Computed values

TASK predicts that N on Si's site near the interface of HfO2/SiO2 on Si0.75Ge0.25(001) strained to Si (2.7 Å into the Si0.75Ge0.25 from interface 1, the upper (001) face of Si0.75Ge0.25 against SiO2) (remark: one site in one model; one charge is only metastable; the same calculation in HSE06 missed its lab check) has a defect transition level (+1/0) above E_V of Si₀.₇₅Ge₀.₂₅ of -0.60 eV. r2SCAN with HSE06 band edges predicts that Cu substituting for Hf (Cu_Hf) in baddeleyite-type hafnia (dopant-favourable growth limit, (Δμ_Cu, Δμ_Hf) = (-0.47, -9.21) eV with respect to the elements) (remark: not checked against measurements) has an energy of formation for net charge -3 with the electron chemical potential at the VBM of 10.50 eV and a midgap formation energy of 0.75 eV. r²SCAN predicts that an extra Pb atom in amorphous Al2O3 (charge +2, mean over cells) (remark: a learned potential made the glass) has a Q_Bader(Pb) at the saddle point of the migration path of 1.31 e, a M_tot (migration transition state) of 0 μ_B, a distance between Pb and the closest neighboring atom in the activated state of migration of 2.25 Å and an E_strain of the glass (transition state of migration) of 5.00 eV. PBE0-D3(BJ)//ωB97X-D3(BJ) predicts that the reactant complex of the gas-phase reaction Hf(CH3O)3Cp + Si(OH)2(OSiH3)2 → Hf(OSi(OH)(OSiH3)2)(CH3O)3 + CpH (singlet; second reactant: a molecular model of a geminal silanol; surface modeled: silica) (remark: not checked against measurements) has an enthalpy at 298 K with respect to the infinitely separated reactants of -59.2 kJ/mol. ωB97M-V/C-PCM//B3LYP-D4 with no outer waters and a literature proton hydration energy gives the aqueous protolytic equilibrium [Mn(C₃H₄N₂)(H₂O)₅]²⁺ ⇄ [Mn(C₃H₄N₂)(OH)(H₂O)₄]⁺ + H⁺ (ligand, in any protonation state: imidazole) (remark: the same calculation in ωB97M-V/SMD missed its lab check) an acid dissociation constant (pKa) at 25 °C of 9.4. transition-state theory on HSE06-D3(BJ)//r2SCAN+rVV10 gives butyltrihydroxysilane adsorbed on a-SiO₂ with a surface OH coverage of 4.1 per nm² (1.45 nm² supercell, gas pressure 10 Pa) (remark: not checked against measurements; one patch of a glass that a learned potential made; the slab has a lower form) a log₁₀ of the equilibrium fractional surface coverage of the undissociated molecule at 250 °C, reactions excluded of -2.7. harmonic transition-state theory on r2SCAN+rVV10//rev-vdW-DF2 predicts that the reaction CH2NH2* → CHNH2* + H* on Ru(0001) (remark: the same calculation in rev-vdW-DF2 missed its lab check on barriers) has a log10 of the forward rate constant in s⁻¹ at 200 °C of 10.7, a log10 of the forward rate constant in s⁻¹ at 300 °C of 11.1, a log10 of the forward rate constant in s⁻¹ at 400 °C of 11.4 and a log10(k_rev/s⁻¹) at 300 °C, per site at unit coverages of 7.9. TASK on r2SCAN geometries predicts that Bi-substituted 4H-SiC (P63mc, 6.25% of C atoms replaced, dopant density 3.0×10²¹ cm⁻³) (charge-neutral periodic doping, hexagonal site bonded to 4 silicon atoms, cell fixed to the undoped r2SCAN lattice, dopant site symmetry 3m, no spin-orbit interaction) (remark: not checked against measurements; another form is close in energy, and other methods may prefer it; the valence band edge is ill-defined) has a calculated mean energy of the second-lowest majority-spin impurity band in the gap (above the valence band edge) of 1.22 eV, a calculated bottom of the second-lowest majority-spin impurity band in the gap (above the valence band edge) of 0.36 eV, a calculated top of the second-lowest majority-spin impurity band in the gap (above the valence band edge) of 2.34 eV, a filling of the second-lowest majority-spin impurity band in the gap of 97 %, a share on Bi of the second-lowest majority-spin impurity band in the gap of 33 % and a site-projected weight on the neighbors of Bi (second in-gap impurity band from the bottom, majority spin) of 23 %. r²SCAN gives AlN with 8.33% cation-site Gd doping in the layered-hexagonal (h-BN-type) phase, layers held planar (lattice-matched in plane to wurtzite (0001), biaxially strained by 0%, one SQS supercell (Al₄₄Gd₄N₄₈)) (remark: not checked against measurements) an a-axis lattice constant of 3.173 Å and a cell length c of 4.585 Å. rev-vdW-DF2 gives CH₃CH₂CH₂CH₃(a) → CH₃CH₂CH₂CH₂(a) + H(a) on the Al-terminated (100) face of RuAl a TS C···H distance (bond cleavage) of 1.53 Å, an abs(ν_imag) at the TS, rigid slab of 1339 1/cm, a Bader charge on the adsorbate in the transition state (net) of -0.68 e and a ZPE correction to the forward barrier of -0.18 eV. ωB97M-V//ωB97X-D3(BJ) predicts that Br-atom loss on electron ionization of gaseous SiF₂Br₂ (products: SiF₂Br⁺ + Br + 2 e⁻) (remark: not checked against measurements) has an E_th (thermochemical, 0 K) of 12.38 eV. HSE06-D3(BJ)//r2SCAN+rVV10 gives the reaction O-W(NtBu)2(NMe2)* + H2O → O-W(NtBu)2(OH)* + HNMe2 (co-reactant's ligand exchange; following O-H* + W(NtBu)2(NMe2)2 → O-W(NtBu)2(NMe2)* + HNMe2; the grafted W is bonded to one O and one OH of the surface) on amorphous InGaZnO4 with 6.9 OH per nm² (1.16 nm² cell) (remark: not checked against measurements; one patch of a glass that a learned potential made) an adsorption energy before reaction, E(adsorbed) − E(separated) of -0.92 eV, an energy of reaction between isolated reactants and isolated products of -0.41 eV, a reaction energy for the lowest-energy site found, between separated reactants and separated products of -0.54 eV, a reaction energy ΔE, separated reactants → adsorbed products (before desorption) of -0.27 eV and an E_des of the gaseous product of -0.14 eV.